Within rev-vdW-DF2, a single Ti adatom on bare RuAl(110) is found to have a distance to the closest Ru atom at the energetically most favorable site of 2.26 Å, an adatom height at the lowest-energy site, relative to the outermost atom of the clean surface of 1.71 Å, a Bader partial charge at the energetically preferred site of 0.82 e and an adatom local spin magnetic moment, magnitude, by Hirshfeld analysis at the energetically most favourable site of 0.00 μB.